DFT results

Task: estimate the r2SCAN+rVV10 result for KPbTbCl6 (P-31c).
Answer: volume 31.8 Å³/atom

Q: What does DFT (r2SCAN) give for Ni5PdPt6 (Immm)?
A: The calculated band gap is 0.00 eV.

Q: What does hybrid DFT (HSE06) give for Al4Ni13O28Sb2Si2 (C2/m)?
A: The sizes of the largest moments within atomic spheres (Ni) is 1.74 μB and the sizes of the largest moments within atomic spheres (O) is 0.13 μB.

Task: estimate the r2SCAN+rVV10 result for Ac3CeCs3S8 (R-3m).
Answer: formation energy -2.14 eV/atom

Task: estimate the r2SCAN+rVV10 result for Hg2WBr8 (P-1).
Answer: mean Bader basin volume (Hg) 25.9 Å³, mean Bader basin volume (W) 13.8 Å³ and mean Bader basin volume (Br) 33.0 Å³

Task: estimate the r2SCAN+rVV10 shifted to the HSE06 gap result for C9H14Br4 (P-1).
Answer: onset of direct absorption at 1 per μm 4.71 eV, calculated onset above band gap 0.07 eV, onset of direct absorption at 10 per μm 5.44 eV, direct absorption at 589 nm 0.00 per μm and efficiency of an ideal solar cell 0.5 μm thick by direct absorption 0.0 %

Task: estimate the DFT (r2SCAN) result for NbPt5Zn4 (P4/mmm).
Answer: electrons per atom (filled shells, Nb 4d) 4.2, band centre from the Fermi level (filled shells, Nb 4d) -2.76 eV, electrons per atom (filled shells, Pt 5d) 9.2, band centre from the Fermi level (filled shells, Pt 5d) -3.63 eV, electrons per atom (filled shells, Zn 3d) 10 and band centre from the Fermi level (filled shells, Zn 3d) -7.48 eV

Q: What does r2SCAN+rVV10 give for SrLa3As4 (P2/c)?
A: The nearest neighbours (La–As) is 3.03 Å and the nearest neighbours (Sr–As) is 3.15 Å.

Task: estimate the DFT (r2SCAN) result for B2Fe5Ga2 (Cmce).
Answer: electrons per atom (filled shells, B 2p) 2.8 and band centre from the Fermi level (filled shells, B 2p) -5.14 eV

Q: What does hybrid DFT (HSE06) give for CdCl3FRb2 (Immm)?
A: The calculated band gap is 4.99 eV.

Q: What does DFT (r2SCAN) give for sigma-Ta2Al (P42/mnm)?
A: The bulk modulus is 185 GPa.

Task: estimate the r2SCAN+rVV10 shifted to the HSE06 gap result for K3Mg2USe6 (C2/m).
Answer: refractive index at 589 nm (perpendicular to the ab plane) 2.38, refractive index at 589 nm (at 45° from a) 2.63 and refractive index at 589 nm (at 45° from b) 2.63